First-principles data

Compound, Space group, System, Functional, Remark, Result
Y5S6, C2/m, -, GGA-PBEsol, -, formation energy from the elements -2.18 eV atom⁻¹
HfZrMnSi2, C2/m, -, PET-OMat-S (machine-learned potential), -, formation energy from the elements -0.78 eV atom⁻¹
palladium nickel boride (PdNi2B), Cmcm, "(001) face, film thickness 13.3 Å", r2SCAN+rVV10, -, calculated band-gap energy 0.00 eV
AgInGa5 intermetallic, P4/mmm, "Mg atom occupying an Ag lattice site (MgAg), 1 out of 8", r²SCAN, -, DOS near EF (about ±0.4 eV) 0.349 states/eV per atom
rubidium potassium magnesium hydride (RbKMgH4), I4mm, "neutral K monovacancy (VK), 63 atoms per supercell", GGA-PBEsol, -, calculated largest eigenvalue gap in the neighborhood of the Fermi level 3.280 eV; calculated energy gap between occupied and unoccupied states 0.000 eV
Mg2SnGeN4, Pmn21, "Pb atom occupying a Sn lattice site (PbSn), 1 out of 4", WC, doubtful: it includes the strain energy of another functional's geometry, substitutional energy 1.81 eV
Sn2SiGe3, Pmm2, "Bi atom occupying a Ge lattice site (BiGe) (next to 2 Ge and 2 Si), 1 out of 12", LDA, doubtful: it includes the strain energy of another functional's geometry, substitutional energy 0.86 eV
Ti2Ru3Ni2Al3, C2/m, -, GGA-PBEsol, -, formation energy from the elements -0.70 eV atom⁻¹
NbCu2 intermetallic, -, "(110)-cut slab, ~10 Å thick ({100} of the parent cubic lattice), outermost Cu replaced by Ag", mBEEF, -, DOS near EF (about ±0.2 eV) 0.725 states/eV per atom
Co2Ni6SiGe3, Pm, "neutral Si on the Co site (SiCo) (next to 3 Ge, 8 Ni and 2 Si), 24 atoms per supercell", GGA-PBEsol, -, DOS near EF (about ±0.4 eV) 0.496 states/eV per atom
2H-tantalum(IV) selenide, P63/mmc, "Pb atom occupying a Ta lattice site (PbTa), x_Pb = 12.5%", r2SCAN+rVV10, "doubtful: the cells may differ in a second way, such as a distortion that only some of them made, so their differences needn't come from the stated change", DOS near EF (about ±0.4 eV) 0.569 states/eV per atom
BeZn2Te3, Imm2, "(100) surface, 8.4 Å film", HSE, -, electron affinity χ 2.93 eV